Calculated properties

Crystal & Symmetry & Case & Method & Remark & Result \\
\hline
orthorhombic Sr2LaRh4Sb3 & C222 & Ni_{Rh} (site 1 of 3), 1 out of 12 & r²SCAN & - & density of states within about 0.4 eV of the Fermi level 0.571 states/eV per atom \\
trigonal HfRhP & P31m & neutral Hf_{Rh}, supercell of 27 atoms & r²SCAN & - & density of states within about 0.4 eV of the Fermi level 0.440 states/eV per atom \\
hexagonal Fe3Co7 & P-6m2 & Zn_{Co} (site 1 of 4), 14.3% Zn substitution & PBEsol & - & density of states within about 0.4 eV of the Fermi level 1.234 states/eV per atom; spin polarisation near the Fermi level -15.81 %; net spin moment of the cell 14.68 μB; largest spin moment on one atom 2.118 μB \\
tetragonal Sc2ZrGa9 & P4/mmm & neutral O_{i}, supercell of 24 atoms & LDA & - & density of states within about 0.4 eV of the Fermi level 0.377 states/eV per atom \\
hexagonal LaRu2Ga3 & P6/mmm & - & HSE06 & - & density of states within about 0.4 eV of the Fermi level 0.584 states/eV per atom \\
tetragonal NaBaNb2O6 & P4/mmm & - & r²SCAN & - & density of states within about 0.4 eV of the Fermi level 0.182 states/eV per atom \\
orthorhombic Ti2NbCo & Cmmm & - & AM05 & - & density of states within about 0.4 eV of the Fermi level 1.033 states/eV per atom \\
orthorhombic MnPd5 & Amm2 & neutral V_{Pd} (site 1 of 3), supercell of 36 atoms & r²SCAN & - & density of states within about 0.4 eV of the Fermi level 1.073 states/eV per atom; net spin moment of the cell 0.038 μB; largest spin moment on one atom 4.172 μB \\
monoclinic Ta2WMo2Si3 & C2/c & Pb_{Ta}, 1 out of 8 & r²SCAN & - & density of states within about 0.4 eV of the Fermi level 0.505 states/eV per atom \\
hexagonal BaCuBi & P-6m2 & neutral Bi_{Cu}, supercell of 24 atoms & PBEsol & - & density of states within about 0.4 eV of the Fermi level 0.337 states/eV per atom \\
monoclinic HfZr2TaSe8 & C2/m & neutral V_{Se} (site 2 of 4), supercell of 24 atoms & r²SCAN & - & density of states within about 0.4 eV of the Fermi level 0.465 states/eV per atom \\
tetragonal Hf2MnRh & P4/mmm & Fe_{Mn}, 1 out of 8 & PBEsol & - & density of states within about 0.4 eV of the Fermi level 0.478 states/eV per atom \\
6R-TaSe2 & - & Ca_{Ta} (site 2 of 2), 1 out of 8 & r²SCAN & - & density of states within about 0.4 eV of the Fermi level 0.433 states/eV per atom \\
tetragonal YPd5Sn & P4/mmm & - & r2SCAN+SOC & - & density of states within about 0.4 eV of the Fermi level 0.197 states/eV per atom \\
triclinic Hf4TaSSe9 & P1 & neutral V_{Se} (site 9 of 9), supercell of 30 atoms & TM & - & density of states within about 0.4 eV of the Fermi level 0.263 states/eV per atom \\
orthorhombic V13Mo3 & Amm2 & neutral v_{Mo} (next to 3 Mo and 11 V), supercell of 32 atoms & r2SCAN+rVV10 & - & density of states within about 0.4 eV of the Fermi level 1.273 states/eV per atom \\
δ-Pd2Al3 & - & Nb_{Pd}, 1 out of 18 & r²SCAN & - & density of states within about 0.4 eV of the Fermi level 0.306 states/eV per atom \\
orthorhombic BaAu & Pnma & Cu_{Au}, 1 out of 16 & r²SCAN & - & density of states within about 0.4 eV of the Fermi level 0.648 states/eV per atom \\
WB2 & R-3m & neutral B interstitial, 36-atom cell & r²SCAN & - & density of states within about 0.4 eV of the Fermi level 0.243 states/eV per atom \\
orthorhombic Zr2WMoS8 & Pmm2 & neutral V_{S} (next to 2 Mo and 1 Zr), supercell of 24 atoms & r2SCAN+SOC & - & density of states within about 0.4 eV of the Fermi level 0.444 states/eV per atom \\
trigonal Sn7Ge6Si3 & P3m1 & - & HSE06 & - & density of states within about 0.4 eV of the Fermi level 0.098 states/eV per atom \\
G-phase MnAl12 & - & Ta_{Mn}, 1 out of 4 & HSE06 & - & density of states within about 0.4 eV of the Fermi level 0.257 states/eV per atom \\
triclinic Ga7AlN5As3 & P1 & Cd_{Ga} (site 7 of 7), 1 out of 14 & LDA & - & density of states within about 0.4 eV of the Fermi level 0.081 states/eV per atom \\
Zr3PtNi2Zn3 & P31m & neutral Zr-on-Ni antisite, 27-atom cell & r2SCAN+rVV10 & - & density of states within about 0.4 eV of the Fermi level 0.641 states/eV per atom \\
tetragonal ScNb2Rh9 & P4/mmm & neutral Nb_{Rh} (site 4 of 4), supercell of 48 atoms & BEEF-vdW & - & density of states within about 0.4 eV of the Fermi level 0.780 states/eV per atom \\
L12-ordered Fe3Pt & - & Sb_{Fe}, 1 out of 24 & LDA & doubtful: the cells may differ in a second way, such as a distortion that only some of them made, so their differences needn't come from the stated change & density of states within about 0.4 eV of the Fermi level 1.254 states/eV per atom; spin polarisation near the Fermi level -32.19 %; net spin moment of the cell 61.46 μB; largest spin moment on one atom 2.692 μB \\
trigonal Mg6La2Si3 & P31m & neutral V_{La}, supercell of 66 atoms & HSE12 & - & density of states within about 0.4 eV of the Fermi level 0.203 states/eV per atom \\
cubic AuSnSb & F-43m & neutral Cu_{i}, supercell of 24 atoms & HSE12s & - & density of states within about 0.4 eV of the Fermi level 0.299 states/eV per atom \\
trigonal Sc4Ga2CN & P-3m1 & neutral V_{Sc} (next to 3 C), supercell of 32 atoms & r²SCAN & - & density of states within about 0.4 eV of the Fermi level 0.544 states/eV per atom \\
monoclinic Hf3Zr3Nb2N8 & C2/m & neutral V_{N} (site 3 of 4), supercell of 48 atoms & PBEsol & doubtful: it relaxed to a cell whose proportions differ from the given one's by over 8% & density of states within about 0.4 eV of the Fermi level 0.339 states/eV per atom \\
cubic FeCo3Sn4 & Im-3m & - & PBEsol & - & density of states within about 0.4 eV of the Fermi level 0.611 states/eV per atom; spin polarisation near the Fermi level -19.48 %; largest spin moment on one atom 1.476 μB; magnetocrystalline anisotropy (positive for an easy axis) 0.000 meV/atom; magnetocrystalline anisotropy per volume (positive for an easy axis) 0.000 MJ/m³; orbital moment of the most magnetic element 0.050 μB \\
monoclinic Sc3Zn9Al2 & C2/m & Zr_{Sc} (12-fold site), 1 out of 6 & HSE06 & - & density of states within about 0.4 eV of the Fermi level 0.363 states/eV per atom \\